{"formula": "Ca adatom on free-standing 1L 1H-WSe2 with a V_W + 3V_Se defect complex of adjacent sites, cut from the upper face", "xc": "rev-vdW-DF2 on r2SCAN+rVV10 geometries", "remark": "not checked against measurements; leaving the opening costs more", "barrier to pass through the sheet from where it lands (from above) [eV]": 0.89, "barrier to pass through the sheet from where it lands (from below) [eV]": 0.49, "barrier to pass through the sheet from its deepest site [eV]": 0.99}
{"formula": "bare m-HfO2(001) surface", "case": "etch step Cl2(g) → Cl (on 1 Hf and 1 O) + Cl (on 2 Hf), with the surface's Hf-O formed, and Hf-O parted (Cl2 breaking its Cl-Cl bond), simulation cell with a 1.06 nm² cross-section parallel to the surface", "xc": "r2SCAN+rVV10", "remark": "the saddle covers only a later part of the step; the saddle may be that of another motion; the surface is metastable, as it has a lower form", "Bader charge of the reacting Hf atom at the transition state [e]": 2.65, "Bader charge of the reacting O atom at the transition state [e]": -0.93}
{"formula": "hexagonal gallium mononitride", "case": "Mn–vacancy defect pair (Mn_Ga–V_Ga), charge -3, spin 2, about Cs symmetry, nucleus: Ga with 4 N at 1.90 to 1.95 Å, 3.23 Å from the atom with the most spin", "xc": "DD-PBE0 on HSE06 geometries", "remark": "may be spin-contaminated; the isotropic part lacks core polarization", "isotropic ⁶⁹Ga hyperfine coupling a [MHz]": 18.0, "axial ⁶⁹Ga hyperfine coupling b (A∥ = a + 2b) [MHz]": 1.01}
{"formula": "Si vacancy near the SiO2/relaxed Si0.5Ge0.5(001) interface", "case": "1.8 Å into the Si0.5Ge0.5 from interface 2, at a site bonded to 1 Ge + 1 O + 2 Si", "xc": "r²SCAN", "remark": "one site in one model; not converged with the cell's size; the same calculation in HSE06 missed its lab check", "effective correlation energy U (charge -1) [eV]": 0.45}
{"formula": "gas-phase ligand exchange between TaI5 and BCl3 to form TaClI4 and BCl2I", "xc": "PW6B95-D3(BJ)//ωB97X-D3(BJ)", "remark": "not checked against measurements", "transition-state enthalpy at 298 K (relative to the separated reactants, singlet path, step 2 of 2) [kJ/mol]": 8.9}
{"formula": "alpha-cristobalite SiO2 (101) surface carrying 4.9 × 10¹⁴ single silanols/cm²", "case": "band of the C-C stretch of CH bonded to two C and Ru (the lower in wavenumber of 2 such; one mode per cell) at the reacting site before the step O-Ru(C5H5)(CO)2* + H2O → O-Ru(OH)(CO)2* + CpH (earlier: RuCpEt(CO)2 binds at O-H and loses Et as C2H6), cell covering 1.6 square nanometres", "xc": "GGA-PBEsol", "remark": "such values missed their lab check in r2SCAN+rVV10", "harmonic wavenumber [cm-1]": 1115}
{"formula": "the gas-phase ligand exchange Pt(CH2CHCH2)2 + SiH3N(CH3)2 → Pt(CH2CHCH2)(N(CH3)2) + SiH3CH2CHCH2", "xc": "PW6B95-D3(BJ)//ωB97X-D3(BJ)", "remark": "not checked against measurements", "transition-state enthalpy at 298 K (relative to the separated reactants, singlet path, step 1 of 2) [kJ/mol]": 92.5}
{"formula": "rutile germanium(IV) oxide", "case": "Ga–vacancy defect pair (Ga_Ge–V_O), charge 0, spin 1/2, about Cs symmetry, nucleus: Ge with 5 O at 1.86 to 1.93 Å, with the most spin", "xc": "r2SCAN on HSE06 geometries", "remark": "this charge is never the stable one; the isotropic part lacks core polarization", "isotropic ⁷³Ge hyperfine coupling a [MHz]": -419, "axial ⁷³Ge hyperfine coupling b (A∥ = a + 2b) [MHz]": -11.4}